{"formula": "ErRuSn", "sg": "Pnma", "xc": "PBE", "remark": "4f levels left out", "calculated energy band gap [eV]": 0.00}
{"formula": "Na2ZnS2", "sg": "P-4m2", "xc": "HSE06", "calculated energy band gap [eV]": 2.92}